DFT results

r2SCAN predicts that Y4Ag3Sn intermetallic (I4/mmm) has an electrons per atom (filled shells, Y 4d) of 2.1, a band centre from the Fermi level (filled shells, Y 4d) of -2.05 eV, an electrons per atom (filled shells, Ag 4d) of 9.7, a band centre from the Fermi level (filled shells, Ag 4d) of -5.20 eV, an electrons per atom (filled shells, Sn 5s) of 1.4 and a band centre from the Fermi level (filled shells, Sn 5s) of -7.80 eV.

HSE06 gives C32H22Cl2N2O4Pd (P-1) a calculated band gap of 2.92 eV.

r2SCAN gives PtInGe (platinum indium germanide) (R-3m) a permittivity at 633 nm (ε1) of -5.3 and a permittivity at 633 nm (ε2) of 13.

r2SCAN predicts that Y2PdPtAl4 (Amm2) has a shear modulus of 57.8 GPa, a Young's modulus of 145 GPa, a Poisson ratio of 0.26, a density of 6.41 g/cm³, a hydrostatic bulk modulus of 95.5 GPa and a universal anisotropy index of 0.64.

r2SCAN+rVV10 shifted to the HSE06 gap predicts that RbNaZn2Sb2 (rubidium sodium zinc antimonide) (P-3m1) has a refractive index at 589 nm (across c) of 3.79 and a refractive index at 589 nm (along c) of 2.95.

r2SCAN+rVV10 predicts that C9H19Cl2N3O5Pt (P-1) has an energy above hull of 198 meV/atom, a cohesive energy of 4.33 eV/atom, a density of 2.33 g/cm³ and a formation energy with spin-orbit coupling of -0.453 eV/atom.

r2SCAN+rVV10 gives CaMgHgCl6 (calcium magnesium mercury chloride) (P-31c) a mean Bader basin volume (Ca) of 13.4 Å³, a mean Bader basin volume (Mg) of 5.5 Å³, a mean Bader basin volume (Hg) of 19.4 Å³ and a mean Bader basin volume (Cl) of 30.4 Å³.

r2SCAN predicts that Pt8In2Sb (platinum indium antimonide) (P4/mmm) has a reflectance (450 nm) of 65 %, a reflectance (550 nm) of 66 %, a reflectance (633 nm) of 69 % and a reflectance (650 nm) of 68 %.

r2SCAN predicts that Ni6CuSb (nickel copper antimonide) (P-6m2) (remark: metallic, and in good metals electrons carry most of the heat) has a bulk over shear modulus of 2.63, a longitudinal sound speed of 5.48 km/s, a transverse sound speed of 2.75 km/s, a mean sound speed of 3.09 km/s, a Debye temperature of 405 K and a minimum lattice thermal conductivity of 1.2 W/(m K).

r2SCAN predicts that Sr2Pt6GeSi (C2/m) has a colour CIELAB (L*) of 78, a colour CIELAB (a*) of 1, a colour CIELAB (b*) of 1 and a colour CIELAB (C*) of 2.

r2SCAN shifted to the HSE06 gap gives Li3TlRh2O6 (lithium thallium rhodium oxide) (C2/m) an onset of direct absorption at 1 per μm of 3.33 eV, a calculated onset above band gap of 0.43 eV, an onset of direct absorption at 10 per μm of 3.47 eV, a direct absorption at 589 nm of 0.00 per μm and an efficiency of an ideal solar cell 0.5 μm thick by direct absorption of 1.8 %.

r2SCAN+rVV10 predicts that Cd(OH)Cl (P63mc) has a mean Bader basin volume (Cd) of 15.2 Å³, a mean Bader basin volume (O) of 15.0 Å³, a mean Bader basin volume (H) of 2.2 Å³ and a mean Bader basin volume (Cl) of 26.4 Å³.